Calculated properties

With DD-RSH-CAM, we obtain for Rh_Si in zircon-type hafnium silicate (remark: less sure for a partly filled d or f shell; an unsure finite-size correction) a (-5/-4) defect level above the top of the valence band of 7.78 eV and a (-5/-4) defect level below the bottom of the conduction band of 1.11 eV.